Calculated properties

Compound; System; Theory; Remark; Infrared intensity (per cell, field normal to the surface) [km/mol]
Q³ α-cristobalite SiO2(101) surface (4.9 SiOH nm⁻²); "band of the rock of CH3 bonded to Si (the higher in wavenumber of 2 such; 2 modes per cell) at the reacting site after the step O-H* + SiMe2(NMe2)2 → O-SiMe2(NMe2)* + HNMe2, 1.6 nm² cell"; DFT-PBEsol; "not checked against measurements; the product may have lower forms"; 27
bare ruthenium (0001) substrate; "band of the skeletal bend at C bonded to O and W (mixed with the skeletal bend at W bonded to four C and four Ru; the lower in wavenumber of 2 such; 2 modes per cell) at the reacting site after the step W(CO)5* → W(CO)4* + CO* (earlier: W(CO)6 dissociates at its bond to CO), 1.0 nm² cell"; DFT-PBEsol; "not checked against measurements; the product may have lower forms"; 0.0